Crystal, Space group, System, Method, Remark, Result
oxygen vacancy in amorphous indium–gallium–zinc oxide (In:Ga:Zn atomic ratio 1:1:2), -, "mean of 5 O sites, each with 2 In + 2 Zn nearest neighbours", HSE, "a learned potential made the glass; not checked against measurements; the RPA puts such levels lower in energy; some of its traps are shallow in r2SCAN, and may ionise in a larger cell", "transition level below conduction band (+2/0, after any downhill hop at each charge) 0.23 eV"
α-quartz germanium dioxide, P3121, point defect Cl_O, HSE, the host's gap may be too narrow; this method missed its lab check, transition level below conduction band (+1/-1) 0.84 eV
H interstitial in amorphous In-Mg-O (In:Mg = 5:1), -, averaged across samples, HSE06 (relaxed in HSE06), a learned potential made the glass; not checked against measurements; the RPA puts such levels lower in energy, "transition level below conduction band (+1/-1, between each charge's most stable site, counting only the hydride at -1) -1.24 eV"
N dopant at the O site of amorphous Ga-Zn-O with cation ratio Ga:Zn = 2:1, -, "on a threefold-coordinated O site with Ga (1.80, 1.84 Å) and Zn (2.13 Å) neighbors in the pristine host", DD-PBE0, "a learned potential made the glass; not checked against measurements, and a related check on crystals missed; one site in one model", transition level below conduction band (+1/-1) 1.96 eV; transition level above valence band (+1/-1) 2.28 eV
O interstitial in amorphous In-Ga-O (In:Ga = 1:5), -, "at the position where it settles into a peroxide moiety at charge 0, one O bridging Ga atoms at 2.00 and 2.09 Å, the other bridging Ga atoms at 1.87 and 1.99 Å", HISS, "a learned potential made the glass; not checked against measurements, and a related check on crystals missed; a single hole may be bound too weakly; one site in one model", transition level below conduction band (-1/-2) 2.54 eV; transition level above valence band (-1/-2) 1.64 eV
ordered Ge0.25Si0.75, P-4m2, "point defect Rh_Ge, ordered alloy", DD-RSH-CAM, less sure for a partly filled d or f shell; this method missed its lab check, transition level below conduction band (0/-1) 0.17 eV
ζ-niobium pentoxide, -, point defect Ru_Nb, DD-RSH-CAM, less sure for a partly filled d or f shell, transition level below conduction band (-2/-3) 0.66 eV
ferroelectric lithium niobate, R3c, point defect W_i, r2SCAN with HSE06 band edges, "a lower state may be missing; spin-orbit coupling matters here, and is left out; less sure for a partly filled d or f shell; the host's gap is unsure; the guest may have taken a host atom's site", transition level below conduction band (+2/0) 1.11 eV